DFT results

r²SCAN-D4//ωB97X-D3(BJ) predicts that the gas-phase dissociation W(iPr)Cl5 → WCl5 + iPr (remark: not checked against measurements) has a bond dissociation energy D_0 of 0.77 eV.

ωB97M-V//ωB97X-D3(BJ) gives the reaction SiClI₃(g) → SiClI₂(g) + I(g) (remark: not checked against measurements) a bond dissociation energy D_0 of 2.87 eV.

CCSD(T)//ωB97X-D3(BJ) gives the gas-phase dissociation Ta(SH)2 → Ta(SH) + SH (remark: not checked against measurements; a ground state's spin is unsure) a bond dissociation energy D_0 of 3.98 eV.

PBE0-D3(BJ)//ωB97X-D3(BJ) gives the reaction TiH₂F(g) → TiH₂(g) + F(g) (remark: not checked against measurements) a bond dissociation energy D_0 of 6.16 eV.

r²SCAN-D4//ωB97X-D3(BJ) predicts that the gas-phase dissociation AlMe(NCO) → AlMe + NCO (remark: not checked against measurements) has a bond dissociation energy D_0 of 4.00 eV.

ωB97M-V//ωB97X-D3(BJ) predicts that the gas-phase dissociation InCl3(NHMe2) → InCl2(NHMe2) + Cl (remark: not checked against measurements) has a bond dissociation energy D_0 of 4.09 eV.

B2GP-PLYP-D3(BJ)//ωB97X-D3(BJ) gives homolytic cleavage of the Ir–S bond in gaseous IrS (remark: not checked against measurements; includes a large, rough spin-orbit shift) a bond dissociation energy D_0 of 4.34 eV.

CCSD(T)//ωB97X-D3(BJ) predicts that the gas-phase dissociation SiH3(OPh) → SiH2(OPh) + H (remark: not checked against measurements) has a bond dissociation energy D_0 of 3.95 eV.